Crystal, Symmetry, Case, Theory, Remark, Result
4H-SiC, No. 186, "boron-for-silicon substitution adjacent to a vanadium-for-silicon substitution, 4H polytype, charge state 0, first Si site: 4 C neighbours at 1.89–1.90 Å, second Si site: 4 C neighbours at 1.88–1.89 Å", r²SCAN, -, Bader charge of Si (one atom 3.8 Å from the defect's centre) 2.72 e; Bader charge of Si (mean over 2 atoms 4.0 Å from the defect's centre) 2.71 e; Bader charge of Si (mean over 2 atoms 4.1 Å from the defect's centre) 2.73 e; Bader charge of Si (mean over 2 atoms 4.3 Å from the defect's centre) 2.72 e; Bader charge of Si (one atom 4.7 Å from the defect's centre) 2.72 e
(111) surface of TiN with a full NH overlayer where the next nitrogen layer would lie, -, "Si atom (in SiH2; bonded to 2 H, and to 2 N of the surface) of reacted SiH2I2 (split into SiH2 (on N) and 2 × I (with no bond to the surface)), coverage 1.08 × 10¹⁴ cm⁻²", r2SCAN on r2SCAN+rVV10 geometries, an idealized termination; other products may be lower, "Bader charge of Si (ground state) 2.80 e; Bader charge of Si (with the core hole, counting its charge) 2.27 e; adsorbate's gain of Bader electrons with the core hole (which overstates the charge transfer) 0.88"
pristine β-Si3N4(0001), -, "surface Si atom (bonded to 3 N, and to O of the adsorbate; 0.2 Å below the adsorbate-free surface's top heavy atom; one of 2 alike) beside intact adsorbed dicobalt hexacarbonyl tert-butylacetylene, coverage 0.67 × 10¹⁴ cm⁻²", r2SCAN on r2SCAN+rVV10 geometries, "the surface is metastable, as it has a lower form; partly dissociated, with a bond stretched by over 18%; at best metastable, as a reacted form is lower; a bond of the surface opens", "Bader charge of Si (ground state) 3.09 e; Bader charge of Si (with the core hole, counting its charge) 3.09 e; range of the initial-state Si 2p3/2 shifts over the like atoms (highest less lowest) 0.13 eV"